{"compound": "Mo3SSe3Te2", "space_group": "#156", "method": "rVV10", "c33 [GPa]": 47.14, "c44 [GPa]": 1.77, "Poisson's ratio ν_H in the Hill approximation": 0.329}
{"compound": "NbAuAl2", "space_group": "P4/mmm", "method": "hybrid DFT (HSE06)", "incompressibility [GPa]": 155}
{"compound": "CH3Cl", "space_group": "#36", "system": "at 3 GPa", "method": "optB88-vdW", "remark": "without LO-TO splitting", "ω_max(Γ) [cm^-1]": 3083}
{"compound": "Br2Cl2Cs2Pt", "space_group": "#25", "method": "DFT (PBEsol)", "static ε_r": 5.3}